First-principles data

rock salt-type GaN:Dy (8.33% of cations), unstressed, disorder represented by a single Ga₄₄Dy₄N₄₈ quasirandom cell by DFT-LDA (remark: the same calculation in r2SCAN+rVV10 missed its lab check) -> total energy relative to the wurtzite structure 732.4 meV per formula unit
rock salt-type GaN:B (4.17% of cations), unstressed, disorder represented by a single Ga₄₆B₂N₄₈ quasirandom cell by DFT-LDA (remark: the same calculation in r2SCAN+rVV10 missed its lab check) -> total energy relative to the wurtzite structure 874.3 meV per formula unit
rock-salt AlN co-doped with 16.7 at.% Zn and 8.33 at.% Ta (cation basis), unstressed, disorder represented by a single Al₃₆Zn₈Ta₄N₄₈ quasirandom cell by DFT (PBEsol) (remark: the same calculation in r2SCAN+rVV10 missed its lab check) -> total energy relative to the wurtzite structure 251.7 meV per formula unit
rock salt Al0.67Sc0.33N with La on 4.17% of the cation sites, stress-free, one quasi-random Al30Sc16La2N48 cell by DFT-LDA (remark: the same calculation in r2SCAN+rVV10 missed its lab check) -> total energy relative to the wurtzite structure 118.8 meV per formula unit